Calculated properties

Q: What does PBEsol ΔSCF on r²SCAN geometries give for a Sn_{Hf}-C_{O} pair in baddeleyite-type HfO2 (charge +2, on the O site with 3 Hf at 2.04 to 2.14 Å, atom: Sn with 2 O at 2.02 to 2.13 Å and 1 C at 2.09 Å, part of the defect) (remark: such values missed their lab check, which had only other elements)?
A: The Sn 3d core-level binding energy shift relative to substitutional Sn on the Hf site in charge state 0 is -0.41 eV.

Task: estimate the PBEsol ΔSCF on r²SCAN geometries result for a Sn_{Ga}-N_{As} pair in zinc-blende GaAs (charge -1, atom: Sn with 3 As at 2.70 to 2.71 Å and 1 N at 2.80 Å, part of the defect) (remark: such values missed their lab check, which had only other elements; one k-point can split like atoms by about 0.3 eV).
Answer: Sn 3d core-level binding energy shift relative to substitutional Sn on the Ga site in charge state +1 -1.36 eV